When Hf6ZnAl2 (P-62m) is calculated with DFT (r2SCAN), the imaginary dielectric function ε2 (interband only) at 3 eV is 11 and the imaginary dielectric function ε2 (interband only) at 5 eV is 8.1.
We ran DFT (r2SCAN) on monoclinic Ca2PdAlO6 (P21/c) and found that its imaginary dielectric function ε2 (interband only) at 3 eV is 9.0 and its imaginary dielectric function ε2 (interband only) at 5 eV is 2.7.
When monoclinic YMgAu4 (C2/m) is calculated with DFT (r2SCAN), the imaginary dielectric function ε2 (interband only) at 3 eV is 7.4 and the imaginary dielectric function ε2 (interband only) at 5 eV is 6.7.
We ran DFT (r2SCAN) on orthorhombic Ti4Mn3Cu (Pmmm) and found that its imaginary dielectric function ε2 (interband only) at 3 eV is 15 and its imaginary dielectric function ε2 (interband only) at 5 eV is 9.4.
We ran DFT (r2SCAN) on CaMg11Zn (C2/m) and found that its imaginary dielectric function ε2 (interband only) at 3 eV is 4.0 and its imaginary dielectric function ε2 (interband only) at 5 eV is 1.1.
When hexagonal La10Ge3P3 (P-62m) is calculated with DFT (r2SCAN), the imaginary dielectric function ε2 (interband only) at 0.5 eV is 51, the imaginary dielectric function ε2 (interband only) at 0.75 eV is 22, the imaginary dielectric function ε2 (interband only) at 1 eV is 16, the imaginary dielectric function ε2 (interband only) at 1.25 eV is 22, the imaginary dielectric function ε2 (interband only) at 1.5 eV is 21 and the imaginary dielectric function ε2 (interband only) at 2 eV is 15.
When tetragonal RhAu2Zn (P4/mmm) is calculated with DFT (r2SCAN), the imaginary dielectric function ε2 (interband only) at 0.5 eV is 60, the imaginary dielectric function ε2 (interband only) at 0.75 eV is 46, the imaginary dielectric function ε2 (interband only) at 1 eV is 24, the imaginary dielectric function ε2 (interband only) at 1.25 eV is 19, the imaginary dielectric function ε2 (interband only) at 1.5 eV is 18 and the imaginary dielectric function ε2 (interband only) at 2 eV is 16.
When YNiSi (P-6m2) is calculated with DFT (r2SCAN), the imaginary dielectric function ε2 (interband only) at 0.5 eV is 22, the imaginary dielectric function ε2 (interband only) at 0.75 eV is 39, the imaginary dielectric function ε2 (interband only) at 1 eV is 31, the imaginary dielectric function ε2 (interband only) at 1.25 eV is 19, the imaginary dielectric function ε2 (interband only) at 1.5 eV is 17 and the imaginary dielectric function ε2 (interband only) at 2 eV is 11.
When trigonal RbKHgZnAs2 (P3m1) is calculated with r2SCAN+rVV10, the imaginary dielectric function ε2 (interband only) at 0.5 eV is 5.4, the imaginary dielectric function ε2 (interband only) at 0.75 eV is 6.4, the imaginary dielectric function ε2 (interband only) at 1 eV is 6.6, the imaginary dielectric function ε2 (interband only) at 1.25 eV is 5.3, the imaginary dielectric function ε2 (interband only) at 1.5 eV is 4.4 and the imaginary dielectric function ε2 (interband only) at 2 eV is 3.6.
We ran DFT (r2SCAN) on tetragonal Fe2TiIn (P4/mmm) and found that its imaginary dielectric function ε2 (interband only) at 3 eV is 13 and its imaginary dielectric function ε2 (interband only) at 5 eV is 5.6.
When orthorhombic TiNbP (Pnma) is calculated with DFT (r2SCAN), the imaginary dielectric function ε2 (interband only) at 3 eV is 16 and the imaginary dielectric function ε2 (interband only) at 5 eV is 10.
When tetragonal LaRhAuAl2 (P4/nmm) is calculated with DFT (r2SCAN), the imaginary dielectric function ε2 (interband only) at 3 eV is 9.7 and the imaginary dielectric function ε2 (interband only) at 5 eV is 6.7.
We ran DFT (r2SCAN) on tetragonal Ba5Zn4Al (P4/mmm) and found that its imaginary dielectric function ε2 (interband only) at 3 eV is 3.7 and its imaginary dielectric function ε2 (interband only) at 5 eV is 2.9.
We ran DFT (r2SCAN) on hexagonal Hf4GePN2 (P-6m2) and found that its imaginary dielectric function ε2 (interband only) at 3 eV is 17 and its imaginary dielectric function ε2 (interband only) at 5 eV is 7.1.
When tetragonal Y5RhSe4 (I4/mmm) is calculated with DFT (r2SCAN), the imaginary dielectric function ε2 (interband only) at 3 eV is 8.1 and the imaginary dielectric function ε2 (interband only) at 5 eV is 7.5.
We ran DFT (r2SCAN) on tetragonal Mg2Pt6B (P4/mmm) and found that its imaginary dielectric function ε2 (interband only) at 0.5 eV is 53, its imaginary dielectric function ε2 (interband only) at 0.75 eV is 21, its imaginary dielectric function ε2 (interband only) at 1 eV is 22, its imaginary dielectric function ε2 (interband only) at 1.25 eV is 39, its imaginary dielectric function ε2 (interband only) at 1.5 eV is 53 and its imaginary dielectric function ε2 (interband only) at 2 eV is 34.
When SrRuIrGa2 (I-4m2) is calculated with DFT (r2SCAN), the imaginary dielectric function ε2 (interband only) at 3 eV is 12 and the imaginary dielectric function ε2 (interband only) at 5 eV is 6.0.
We ran DFT (r2SCAN) on SrRhP (P213) and found that its imaginary dielectric function ε2 (interband only) at 0.5 eV is 34, its imaginary dielectric function ε2 (interband only) at 0.75 eV is 31, its imaginary dielectric function ε2 (interband only) at 1 eV is 32, its imaginary dielectric function ε2 (interband only) at 1.25 eV is 24, its imaginary dielectric function ε2 (interband only) at 1.5 eV is 16 and its imaginary dielectric function ε2 (interband only) at 2 eV is 17.
When FeGa4Al (I4/mcm) is calculated with DFT (r2SCAN), the imaginary dielectric function ε2 (interband only) at 3 eV is 24 and the imaginary dielectric function ε2 (interband only) at 5 eV is 8.2.
We ran DFT (r2SCAN) on Zr3NiN (Cmcm) and found that its imaginary dielectric function ε2 (interband only) at 3 eV is 12 and its imaginary dielectric function ε2 (interband only) at 5 eV is 9.3.
We ran DFT (r2SCAN) on monoclinic BaLa5In6 (P2/m) and found that its imaginary dielectric function ε2 (interband only) at 3 eV is 10 and its imaginary dielectric function ε2 (interband only) at 5 eV is 5.7.
We ran DFT (r2SCAN) on orthorhombic NbRu6Al5 (Immm) and found that its imaginary dielectric function ε2 (interband only) at 3 eV is 19 and its imaginary dielectric function ε2 (interband only) at 5 eV is 8.6.
When monoclinic Nb4CN (C2/m) is calculated with DFT (r2SCAN), the imaginary dielectric function ε2 (interband only) at 3 eV is 17 and the imaginary dielectric function ε2 (interband only) at 5 eV is 12.
We ran r2SCAN+rVV10 on cubic CaLa3Sb4 (Pm-3m) and found that its imaginary dielectric function ε2 (interband only) at 3 eV is 11 and its imaginary dielectric function ε2 (interband only) at 5 eV is 8.3.